gallium nitride, Fe substituting for Ga, charge -1, spin 2, about Cs symmetry, nucleus: Ga with 4 N at 1.91 to 1.97 Å, 3.18 Å from the atom with the most spin, mean of 2 alike / r2SCAN on HSE06 geometries (remark: the isotropic part lacks core polarization; in a test radical the isotropic part was over 25% off the all-electron value) / A_iso(⁶⁹Ga) 4.05 MHz / Ga-69 dipolar hyperfine constant A_dip (A∥ = A_iso + 2A_dip) 0.65 MHz